a-Si:H supercell of composition H<sub>12</sub>Si<sub>108</sub> (hydrogen atomic fraction 10%), one HF molecule, limiting constriction of one cell, ring size 7 (all Si), centered 1.93 Å from the closest atom of the pristine network, d<sub>min</sub>(H–Si) = 1.87 Å by transition-state theory on r2SCAN+rVV10 (remark: not checked against measurements; a learned potential made the glass; for the intact gas, which may also react with the glass; uncertain by an order of magnitude or more; a real film may be far more permeable) -> log10 of the permeability in mol/(m s Pa) (that cell's, dilute gas, 25 °C) -56.5, log10 of the permeability in mol/(m s Pa) (that cell's, dilute gas, 200 °C) -41.1, log10 of the permeability in mol/(m s Pa) (that cell's, dilute gas, 400 °C) -33.3
Si<sub>36</sub>F<sub>8</sub>O<sub>68</sub> model of FSG (SiOF) containing 7 atom % F, one Xe atom, in the limiting constriction of one cell, whose centre lies 2.28 Å from the nearest atom of the undistorted network, shortest contact 3.02 Å for Xe···O by transition-state theory on r2SCAN+rVV10 (remark: not checked against measurements; the glass is a bond-switching model; uncertain by an order of magnitude or more; a real film may be far more permeable) -> log10 of the permeability in mol/(m s Pa) (that cell's, dilute gas, 25 °C) -29.2, log10 of the permeability in mol/(m s Pa) (that cell's, dilute gas, 200 °C) -23.6, log10 of the permeability in mol/(m s Pa) (that cell's, dilute gas, 400 °C) -20.8, log10 of the permeability in mol/(m s Pa) (that cell's, dilute gas, 900 °C) -17.9
amorphous hydrogenated silicon nitride (SiN:H) with 20 atomic percent hydrogen (simulation cell Si<sub>44</sub>N<sub>62</sub>H<sub>26</sub>), one Ar atom by transition-state theory on PBE0-D3(BJ) on r2SCAN+rVV10 geometries (remark: not checked against measurements; the glass is a bond-switching model; uncertain by an order of magnitude or more; a real film may be far more permeable) -> log10 of the permeability in mol/(m s Pa) (dilute gas, 25 °C, median over 5 cells) -66.5, log10 of the permeability in mol/(m s Pa) (dilute gas, 200 °C, median over 5 cells) -47.2, log10 of the permeability in mol/(m s Pa) (dilute gas, 400 °C, median over 5 cells) -37.5
amorphous-phase Si<sub>4</sub>O<sub>5</sub>N<sub>2</sub>, one Ar atom, bottleneck of one cell, ring = 8 Si + 4 N + 4 O, d(bottleneck center–nearest atom) = 1.83 Å in the unperturbed host, guest–host d<sub>min</sub> = 2.45 Å for Ar···O by transition-state theory on r2SCAN+rVV10 (remark: not checked against measurements; a learned potential made the glass; uncertain by an order of magnitude or more; a real film may be far more permeable) -> log10 of the permeability in mol/(m s Pa) (that cell's, dilute gas, 25 °C) -65.1, log10 of the permeability in mol/(m s Pa) (that cell's, dilute gas, 200 °C) -46.4, log10 of the permeability in mol/(m s Pa) (that cell's, dilute gas, 400 °C) -36.8, log10 of the permeability in mol/(m s Pa) (that cell's, dilute gas, 900 °C) -27.2
amorphous-phase SiO<sub>2</sub>, one Ar atom, bottleneck geometry for a single cell: centre to nearest atom of the empty glass 2.18 Å, ring composition 9 Si and 9 O, shortest guest–glass separation Ar···O 2.61 Å by transition-state theory on r2SCAN+rVV10 (remark: not checked against measurements; a learned potential made the glass; uncertain by an order of magnitude or more) -> log10 of the permeability in mol/(m s Pa) (that cell's, dilute gas, 25 °C) -34.0, log10 of the permeability in mol/(m s Pa) (that cell's, dilute gas, 200 °C) -26.6, log10 of the permeability in mol/(m s Pa) (that cell's, dilute gas, 400 °C) -22.9, log10 of the permeability in mol/(m s Pa) (that cell's, dilute gas, 900 °C) -19.1
amorphous-phase Al<sub>2</sub>SiO<sub>5</sub>, one H2O molecule by transition-state theory on PBE0-D3(BJ) on r2SCAN+rVV10 geometries (remark: not checked against measurements; a learned potential made the glass; for the intact gas, which may also react with the glass; uncertain by an order of magnitude or more; a real film may be far more permeable; in some cells a lower path may be missing, or one of the path's saddles is unconfirmed, so the barrier may be too low) -> log10 of the permeability in mol/(m s Pa) (dilute gas, 200 °C, median over 5 cells) -26.6, log10 of the permeability in mol/(m s Pa) (dilute gas, 400 °C, median over 5 cells) -23.6, log10 of the permeability in mol/(m s Pa) (dilute gas, 900 °C, median over 5 cells) -20.3
a-SiO<sub>2</sub> with OH:Si = 1:6 (Si<sub>36</sub>O<sub>75</sub>H<sub>6</sub> cell), one Kr atom, in the limiting constriction of one cell, whose centre lies 0.87 Å from the nearest atom of the undistorted network, shortest contact 2.74 Å for Kr···H by transition-state theory on r2SCAN+rVV10 (remark: not checked against measurements; the glass is a bond-switching model; uncertain by an order of magnitude or more; a real film may be far more permeable) -> log10 of the permeability in mol/(m s Pa) (that cell's, dilute gas, 200 °C) -24.6, log10 of the permeability in mol/(m s Pa) (that cell's, dilute gas, 400 °C) -21.4
Si<sub>32</sub>P<sub>4</sub>O<sub>74</sub> model of phosphosilicate glass with one phosphorus atom per eight silicon atoms, one He atom, bottleneck of one cell, ring = 5 Si + 1 P + 6 O, d(bottleneck center–nearest atom) = 2.12 Å in the unperturbed host, guest–host d<sub>min</sub> = 2.33 Å for He···O by transition-state theory on r2SCAN+rVV10 (remark: not checked against measurements; the glass is a bond-switching model; uncertain by an order of magnitude or more; a real film may be far more permeable) -> log10 of the permeability in mol/(m s Pa) (that cell's, dilute gas, 25 °C) -18.7, log10 of the permeability in mol/(m s Pa) (that cell's, dilute gas, 200 °C) -16.7, log10 of the permeability in mol/(m s Pa) (that cell's, dilute gas, 400 °C) -15.7, log10 of the permeability in mol/(m s Pa) (that cell's, dilute gas, 900 °C) -14.6
hydrogenated a-SiCN containing 39 atom % H (Si<sub>36</sub>N<sub>22</sub>C<sub>28</sub>H<sub>54</sub> supercell), one Ne atom by transition-state theory on r2SCAN on r2SCAN+rVV10 geometries (remark: not checked against measurements; the glass is a bond-switching model; uncertain by an order of magnitude or more; a real film may be far more permeable) -> log10 of the permeability in mol/(m s Pa) (dilute gas, 25 °C, median over 5 cells) -17.2, log10 of the permeability in mol/(m s Pa) (dilute gas, 200 °C, median over 5 cells) -15.8, log10 of the permeability in mol/(m s Pa) (dilute gas, 400 °C, median over 5 cells) -15.1
hydrogenated a-SiCN containing 21 atom % H (Si<sub>46</sub>N<sub>32</sub>C<sub>26</sub>H<sub>28</sub> supercell), one Ar atom, bottleneck in one cell, ring of 6 Si + 3 C + 3 N, center 0.64 Å from the closest atom of the pristine glass, closest contact d(Ar–H) = 2.30 Å by transition-state theory on r2SCAN+rVV10 (remark: not checked against measurements; the glass is a bond-switching model; bonds of the glass change; uncertain by an order of magnitude or more; a real film may be far more permeable) -> log10 of the permeability in mol/(m s Pa) (that cell's, dilute gas, 25 °C) -87.9, log10 of the permeability in mol/(m s Pa) (that cell's, dilute gas, 200 °C) -60.8, log10 of the permeability in mol/(m s Pa) (that cell's, dilute gas, 400 °C) -47.0
amorphous-phase HfSiO<sub>4</sub>, one H2 molecule, bottleneck of one cell, ring = 2 Hf + 4 Si + 6 O, d(bottleneck center–nearest atom) = 2.23 Å in the unperturbed host, guest–host d<sub>min</sub> = 2.12 Å for H···O by transition-state theory on r2SCAN+rVV10 (remark: not checked against measurements; a learned potential made the glass; uncertain by an order of magnitude or more; a real film may be far more permeable) -> log10 of the permeability in mol/(m s Pa) (that cell's, dilute gas, 25 °C) -20.0, log10 of the permeability in mol/(m s Pa) (that cell's, dilute gas, 200 °C) -17.4, log10 of the permeability in mol/(m s Pa) (that cell's, dilute gas, 400 °C) -16.1, log10 of the permeability in mol/(m s Pa) (that cell's, dilute gas, 900 °C) -14.7
B- and P-doped silica glass with B:P:Si = 3:2:14 (simulated as Si<sub>28</sub>B<sub>6</sub>P<sub>4</sub>O<sub>75</sub>), one triplet O2 molecule by transition-state theory on rev-vdW-DF2 on r2SCAN+rVV10 geometries (remark: not checked against measurements; the glass is a bond-switching model; the search can miss sites where the gas takes an electron or reacts; uncertain by an order of magnitude or more; a real film may be far more permeable) -> log10 of the permeability in mol/(m s Pa) (dilute gas, 25 °C, median over 5 cells) -26.1, log10 of the permeability in mol/(m s Pa) (dilute gas, 200 °C, median over 5 cells) -22.0, log10 of the permeability in mol/(m s Pa) (dilute gas, 400 °C, median over 5 cells) -19.8, log10 of the permeability in mol/(m s Pa) (dilute gas, 900 °C, median over 5 cells) -17.5
amorphous Ta2O5, one Ar atom, at one cell's bottleneck, in a ring of 5 Ta and 5 O atoms, centred 1.9 Å from the nearest atom of the undisturbed glass, closest contact Ar to O 2.65 Å by transition-state theory on r2SCAN+rVV10 (remark: not checked against measurements; a learned potential made the glass; uncertain by an order of magnitude or more; a real film may be far more permeable) -> log10 of the permeability in mol/(m s Pa) (that cell's, dilute gas, 25 °C) -39.8, log10 of the permeability in mol/(m s Pa) (that cell's, dilute gas, 200 °C) -30.4, log10 of the permeability in mol/(m s Pa) (that cell's, dilute gas, 400 °C) -25.6
hydrogenated amorphous carbon (a-C:H) with 36% H (modelled as C96H54), one NH3 molecule, at one cell's bottleneck, in a ring of 26 C atoms, centred 1.48 Å from the nearest atom of the undisturbed glass, closest contact N to H 1.78 Å by transition-state theory on r2SCAN+rVV10 (remark: not checked against measurements; the glass is a bond-switching model; may hold only below about 10^4 Pa; for the intact gas, which may also react with the glass; uncertain by an order of magnitude or more; a real film may be far more permeable) -> log10 of the permeability in mol/(m s Pa) (that cell's, dilute gas, 25 °C) -58.2
organosilicate glass (SiCOH) with one methyl group to each Si (modelled as Si22C22O33H66), one CO molecule by transition-state theory on r2SCAN on r2SCAN+rVV10 geometries (remark: not checked against measurements; the glass is a bond-switching model; may be too low, as a cell with no path isn't counted; uncertain by an order of magnitude or more; a real film may be far more permeable; in some cells a lower path may be missing, or the top is approximate, as no saddle converged, or what the saddle joins is unconfirmed) -> log10 of the permeability in mol/(m s Pa) (dilute gas, 25 °C, median over 4 cells) -21.7, log10 of the permeability in mol/(m s Pa) (dilute gas, 200 °C, median over 4 cells) -19.1, log10 of the permeability in mol/(m s Pa) (dilute gas, 400 °C, median over 4 cells) -17.8
sp²-bonded amorphous BN, one Ne atom by transition-state theory on r2SCAN on r2SCAN+rVV10 geometries (remark: not checked against measurements; the glass is a bond-switching model; uncertain by an order of magnitude or more; a real film may be far more permeable) -> log10 of the permeability in mol/(m s Pa) (dilute gas, 25 °C, median over 5 cells) -43.4, log10 of the permeability in mol/(m s Pa) (dilute gas, 200 °C, median over 5 cells) -32.5, log10 of the permeability in mol/(m s Pa) (dilute gas, 400 °C, median over 5 cells) -27.0